First-principles data

We ran PBEsol ΔSCF on r2SCAN+rVV10 geometries on a surface Ru atom (bonded to 6 Al and 4 Ru, and to C and O of the adsorbate; 0.1 Å above the adsorbate-free surface's top heavy atom) beside intact adsorbed HCHO on clean (110) surface of RuAl (at a coverage of 1.00/nm²) (remark: its lab check passed, but had no case like this) and found that its Ru 3d5/2 BE shift from the substrate signal is 0.30 eV. We ran HSE06 ΔSCF on r2SCAN+rVV10 geometries on a Ru atom (in a molecule with no bond to the surface; bonded to 10 C) of intact adsorbed RuCp2 on α-cristobalite SiO2(101) with 4.9 single silanols per nm² (coverage 0.61 per nm²) (remark: not checked against measurements; less sure for a transition metal in a compound) and found that its core-level Ru 3d5/2 binding-energy shift (relative to Ru bonded to 10 C in gaseous RuCp2) is 0.17 eV.